RPBE//r2SCAN+rVV10 run on fluorinated wurtzite ZnO(10-10) with 11.9 F/nm², ligand transfer F* + SiCl2(CH3)2 → Cl* + SiFCl(CH3)2, which hands Cl to a top Zn atom (originally bonded to 4 F and 1 O), A = 1.34 nm² per surface cell (remark: not checked against measurements; the surface is metastable, as it has a lower form) finished: adsorption energy before reaction (negative if bound) = 0.46 eV, reaction energy (from the separated reactants to the separated products) = -0.83 eV, reaction energy (from the separated reactants to the adsorbed products, before desorption) = -0.73 eV, desorption energy of the gaseous product = -0.10 eV
r2SCAN+rVV10 run on O on N's site beside a vacancy of N in free-standing monolayer h-BN (remark: the conduction band edge is a weakly bound state; such values missed their lab check) finished: transition level below conduction band (+2/+1) = 5.72 eV, transition level below conduction band (+1/0) = 4.45 eV, transition level below conduction band (0/-1) = 1.42 eV
harmonic transition-state theory on r2SCAN+rVV10//rev-vdW-DF2 run on reaction Rh(cod)(Cp)* → Rh(cyclo[CH2CH2CHCHCH2CHCHCH])(Cp)* + H* on Rh(111) precovered with 7.6 O per nm², 1.57 nm² cell, cod: 1,5-cyclooctadiene (remark: the same calculation in rev-vdW-DF2 missed its lab check on clean surfaces' barriers; the layer rearranges into a higher form than its reference, and a lower one may exist; the search may have missed a lower arrangement of the layer; any barrier to entering the layer is left out; the slab's lower magnetic state isn't used; may be too fast, as any rise to the separated fragments isn't counted) finished: log10 of the reaction probability per collision from the gas (300 °C, if the layer doesn't block it) = 0.0
r2SCAN+rVV10 run on clean Ru(0001), C atom (in C12H13Ru; bonded to 2 H and 2 C; one of 2 alike) of reacted (benzene)(1,3-cyclohexadiene)ruthenium (split into C12H13Ru (on Ru) and H (on Ru)), areal coverage of 0.99 per square nanometer (remark: other products may be lower) finished: shortest bond length C-H = 1.09 Å, longest bond length C-H = 1.10 Å, shortest bond length C-C = 1.52 Å, longest bond length C-C = 1.53 Å, height above the adsorbate-free surface's top heavy atom = 4.3 Å
transition-state theory on optB88-vdW//r2SCAN+rVV10 run on bare Cu(111), HfCl4 adsorbed on a full inhibitor layer of benzotriazole (bound by benzotriazole → C6H4N3* + ½ H2; 4.7 per nm²), 1.48 nm² cell (remark: not checked against measurements; with estimated vibrations) finished: log10 of the rate constant of molecular desorption in s⁻¹ (150 °C) = 12.6
r2SCAN+rVV10 run on Mg-doped wurtzite ZnO with Mg on 33.3% of cation sites, (0001) film, in-plane biaxial strain +1%, a single quasi-random Zn32Mg16O48 configuration, best (lowest) unconstrained path found for reversing P in 48 f.u. (remark: not checked against measurements) finished: switching barrier = 56.2 meV per formula unit
rev-vdW-DF2 on r2SCAN+rVV10 geometries run on amorphous Si4O5N2, one H2O molecule, at one cell's lowest site, centred 2.26 Å from the nearest atom of the undisturbed glass, closest contact H to O 2.05 Å (remark: not checked against measurements; a learned potential made the glass; for the intact gas, which may also react with the glass) finished: solution energy (from the free gas, negative if bound) = -0.75 eV
r2SCAN run on lead telluride PbTe [Fm-3m], coherent twin boundary through the anions on (111), image separation of 30 Å (remark: not checked against measurements) finished: theoretical band gap narrowing = 0.085 eV, valence band edge relative to the perfect crystal's = 0.033 eV, conduction band edge relative to the perfect crystal's = -0.052 eV
ωB97M-V/C-PCM//B3LYP-D4 run on breaking of the Si-N bond in a cluster model of SiCN, Si(CH3)(OH)2-NHSiH3, on reaction with HF2⁻ in the aqueous phase, with 3 extra explicit water molecules and 1 M etchant, via an associative route (remark: this method missed its lab check; in ωB97M-V/SMD it lies below a neighboring minimum, so is no barrier from that side) finished: Gibbs energy of the second transition state relative to the separated reactants (Si-N breaks, 25 °C) = 16.3 kJ/mol
r2SCAN on r2SCAN+rVV10 geometries run on clean Mo(110), C atom (bonded to H and 2 C, and to Mo of the surface; C-C 1.43 to 1.45 Å, C-surface Mo 2.58 Å; one of 2 alike) of intact adsorbed benzotriazole, areal coverage of 0.89 per square nanometer finished: Bader charge of C (ground state) = -0.19 e, Bader charge of C (with the core hole, counting its charge) = -1.25 e, adsorbate's gain of Bader electrons with the core hole (which overstates the charge transfer) = 0.85, range of the initial-state C 1s shifts over the like atoms (highest less lowest) = 0.25 eV
rev-vdW-DF2 run on the reaction NCCN* → 2 CN* on Ir(111) finished: C-C distance in the transition state (breaking bond) = 1.80 Å, magnitude of the transition state's imaginary frequency (rigid slab) = 512 cm-1, net Bader charge on the adsorbate in the transition state = -0.88 e, zero-point correction to the forward barrier = -0.08 eV
HSE06 on r2SCAN geometries run on amorphous InGaZnO4 quenched at 270 K/ps, In atom (with a share of the trapped electrons; neighbours O at 2.10, 2.14, 2.27, 2.28 and 2.35 Å; nearest metal Ga at 3.02 Å; 2.06 Å from the defect) at an O vacancy (charge 0; the missing O was bonded to 2 In and 1 Ga; nearest metals In at 1.7 Å, In at 2.1 Å, Ga at 2.4 Å, Ga at 3.1 Å and Ga at 3.4 Å) (remark: such values missed their lab check, which had only other elements; a learned potential made the glass; the structure isn't a minimum in HSE06; the sign means little, as η is near 1) finished: quadrupole coupling C_Q of ¹¹⁵In = -239 MHz, field-gradient asymmetry η = 0.87
ωB97M-V/SMD//B3LYP-D4 run on intermediate in the aqueous cleavage of the Si-O bond of Si(OH)2-O in the ring Si(OH)2O(SiH2O)4 (a cluster model of SiO2) by HF, 3 further explicit waters, etchant at 1 mol/L, associative path; at this point: adduct finished: Si-O Wiberg bond order (bond to the leaving group) = 0.51, intrinsic atomic orbital charge on the central Si = 1.90 e, intrinsic atomic orbital charge on the leaving O = -0.99 e, Si-F Wiberg bond order (new bond) = 0.48
transition-state theory on optB88-vdW//r2SCAN+rVV10 (no better than guessing on published processes) run on bare Ru(0001) versus amorphous HfO2 with 6.7 OH per nm², initial uptake of HfCl4 after the inhibitor butylamine (100 Pa; a layer with a one-molecule gap in each cell wherever it stays), precursor at 10 Pa (remark: r2SCAN+rVV10 missed its lab check on sticking probabilities; first steps on ideal surfaces, not a film's selectivity; one patch of a glass that a learned potential made; this approach missed its lab check on selectivity; uptake on Ru(0001) may be too high) finished: log10 of the uptake rate on Ru(0001) over that on HfO2 (150 °C) = 0.0
rev-vdW-DF2 run on the reaction SiBr2I* → SiBrI* + Br* on Si-terminated tetragonal MoSi2(112) (remark: this method missed its lab check; the saddle has no imaginary mode on a rigid slab) finished: activation barrier from the adsorbed reactant = 0.04 eV
r2SCAN-D4//ωB97X-D3(BJ) run on the gas-phase dissociative electron attachment e⁻ + SiH3(hmds) → SiH2(hmds)⁻ + H, hmds: bis(trimethylsilyl)amido (remark: not checked against measurements) finished: thermochemical threshold energy at 0 K = 2.37 eV
PBEsol (partly with r2SCAN force constants) + T-matrix and Boltzmann transport run on Si, substitutional Ir impurity, N_defect = 1e20 cm^-3, charge state +1, free-carrier scattering omitted (remark: the same calculation in r2SCAN missed its lab check on dopants that give free carriers; from a small supercell, whose images affect the defect strongly) finished: reduction of the lattice thermal conductivity at 300 K = 63 %, added thermal resistivity at 300 K = 13 m K/kW
HSE06 run on beta-Si3N4, N vacancy next to an interstitial H atom, charge -1, spin 1/2, on the N site with 3 Si at a mean 1.74 Å, about C1 symmetry, nucleus: N with 3 Si at 1.73 to 1.77 Å, 1.77 Å from the atom with the most spin (remark: this charge is never the stable one) finished: isotropic ¹⁴N hyperfine coupling a = 36.2 MHz, axial ¹⁴N hyperfine coupling b (A∥ = a + 2b) = 2.54 MHz, quadrupole coupling eQVzz/h of ¹⁴N = -2.22 MHz, field-gradient asymmetry η = 0.11, net spin on the atom (in its Voronoi cell) = 0.065 electrons, net s spin on the atom (in its PAW sphere) = 0.012 electrons
HSE06 ΔSCF on r2SCAN geometries run on a-InGaZnO (In:Ga:Zn = 2:3:1), Ga atom (neighbours O at 1.85, 1.86, 1.86 and 1.86 Å; nearest metal Zn at 2.99 Å; 2.24 Å from the defect) at an O vacancy (charge +2; the missing O was bonded to 1 In, 2 Ga and 1 Zn; nearest metals Ga at 1.9 Å, Ga at 2.2 Å, Zn at 2.3 Å, In at 2.7 Å and Ga at 3.0 Å) (remark: not checked against measurements; a learned potential made the glass; without the cell's charged background, about 0.2 eV higher per unit of positive charge) finished: core-level Ga 2p binding-energy shift (relative to its element's mean in the defect-free film) = 0.70 eV
LAK on r2SCAN geometries run on a-InGaZnO (In:Ga:Zn = 3:1:2), O atom (bonded to 4 In; 2.82 Å from the defect) at interstitial H (charge +1; as a hydroxyl; nearest metals Ga at 2.4 Å, In at 2.6 Å, In at 2.6 Å, Zn at 2.7 Å and In at 2.8 Å) (remark: such values missed their lab check; a learned potential made the glass) finished: quadrupole coupling C_Q of ¹⁷O = 2.70 MHz
PBE0-D3(BJ)//ωB97X-D3(BJ) run on gas-phase dissociative ionization e⁻ + Nb(O)Me3 → NbMe3 + O⁺ + 2 e⁻ (remark: not checked against measurements) finished: thermochemical threshold energy at 0 K = 21.68 eV
r2SCAN+rVV10 run on single-silanol-terminated (101) surface of α-cristobalite SiO2 with a hydroxyl density of 4.9 nm⁻², etch step (*O)3Ge(OH) + HF(g) + H2O(g) → (*O)3GeF + H2O(g) + H2O(g) (HF replacing OH, with H2O as the proton's relay; Ge in place of the reacting Si atom), 1.63 nm² slab model finished: highest occupied level of the slab (before the step, relative to vacuum) = -8.34 eV, lowest unoccupied level of the slab (before the step, relative to vacuum) = -1.97 eV, highest occupied level of the slab (after the step, with any gaseous product gone, relative to vacuum) = -8.27 eV, lowest unoccupied level of the slab (after the step, with any gaseous product gone, relative to vacuum) = -1.98 eV
HSE06 on r2SCAN geometries run on amorphous oxide of In and Ga in the atomic ratio 1:2, O atom (bonded to 1 In and 2 Ga; 2.43 Å from the defect) at interstitial H (charge -1; as a hydroxyl; nearest metals Ga at 2.3 Å, Ga at 2.5 Å, In at 2.7 Å, Ga at 2.9 Å and In at 3.1 Å) (remark: such values missed their lab check; a learned potential made the glass; metals trap two of the electrons, and in HSE06 such forms are almost never as stable as charge +1) finished: quadrupole coupling C_Q of ¹⁷O = 4.96 MHz
rev-vdW-DF2//r2SCAN+rVV10 run on clean surface of amorphous HfO2, etch step CH2F2(g) → CH2F (on 1 Hf and 1 O) + F (on 1 Hf) (CH2F2 breaking its C-F bond), A = 1.19 nm² per surface cell (remark: not checked against measurements; one patch of a glass that a learned potential made) finished: adsorption energy before reaction (negative if bound) = -0.79 eV, reaction energy (from the separated reactants to the product) = -2.74 eV
r2SCAN + Boltzmann transport run on bcc W(100) under a monolayer of hexagonal BN, 161 Å² surface supercell (remark: this method missed its lab check; the bare face reconstructs in this cell) finished: diffuseness 1 - p of electron scattering (share of drift momentum lost, 0 if specular) = 0.766, added resistivity times thickness per surface of a thick film = 14.89 μΩ cm nm
harmonic transition-state theory on rev-vdW-DF2 run on the reaction SiHOCH(CH3)2* → CH3CH(CH3)O* + SiH* on Si-terminated C49-TiSi2(021) (axes a < c < b) (remark: this method missed its lab check on barriers; the surface itself rearranges) finished: log10 of the forward rate constant in s⁻¹ (200 °C) = 11.8, log10 of the forward rate constant in s⁻¹ (300 °C) = 12.1, log10 of the forward rate constant in s⁻¹ (400 °C) = 12.3
DD-RSH-CAM run on alpha-Al2O3, interstitial Ar atom (remark: the carriers may be the host's own; a lower state may be missing; the host's gap may be too wide; this method missed its lab check) finished: transition level above valence band (0/-2) = 9.01 eV, transition level below conduction band (0/-2) = 0.97 eV
LDA run on zinc blende GaN doped with 29.2% Sc on the cation sites, unstressed, disorder represented by a single Ga34Sc14N48 quasirandom cell (remark: not checked against measurements) finished: energy relative to the wurtzite phase = 51.1 meV per formula unit
B2GP-PLYP-D3(BJ)//ωB97X-D3(BJ) run on ZrO + Br⁺ + 2e⁻ channel in the electron ionization of gas-phase ZrOBr (remark: not checked against measurements; a ground state's spin is unsure) finished: thermochemical threshold energy at 0 K = 15.91 eV
r2SCAN+rVV10//rev-vdW-DF2 run on sublimation 1/2 Zn2(C5H15N2Si)2(Et)2(s) → ZnC7H20N2Si(g) (C5H15N2Si has SMILES CN(C)[N-][Si](C)(C)C), molecular crystal, space group P-1, 1 formula unit per primitive cell, an ordered model of a disordered crystal (remark: the same calculation in rev-vdW-DF2 missed its lab check on differences between like compounds) finished: static sublimation energy (no vibrations) = 119.0 kJ/mol, sublimation enthalpy at 298 K (estimated as the static energy minus 2RT) = 114.0 kJ/mol
detailed balance with unit sticking on RPBE//rev-vdW-DF2 run on CH3 on the mixed aluminum/cobalt-terminated CoAl (110) surface (remark: the same calculation in rev-vdW-DF2 missed its lab check on binding energies) finished: log10 of the desorption rate constant in s⁻¹ (200 °C) = -0.7, log10 of the desorption rate constant in s⁻¹ (300 °C) = 2.3, log10 of the desorption rate constant in s⁻¹ (400 °C) = 4.4
r2SCAN-D4//ωB97X-D3(BJ) run on LaCl2⁻ formation through loss of neutral SH in DEA to gaseous LaCl2(SH) (remark: not checked against measurements) finished: thermochemical threshold energy at 0 K = 2.70 eV